Q: What does r2SCAN give for an O atom (bonded to 2 In and 1 Ga; 3.50 Å from the defect) at interstitial H (charge -1; as a hydroxyl; nearest metals Zn at 2.5 Å, In at 2.7 Å, Ga at 2.9 Å, In at 3.0 Å and In at 3.0 Å) in a-InGaZnO₄ obtained at a quenching rate of 270 K ps⁻¹ (remark: such values missed their lab check; a learned potential made the glass; it may ionize in a larger cell; metals trap two of the electrons, and in HSE06 such forms are almost never as stable as charge +1)?
A: The ¹⁷O quadrupole coupling constant (C_Q) is 2.64 MHz and the EFG asymmetry parameter η is 0.86.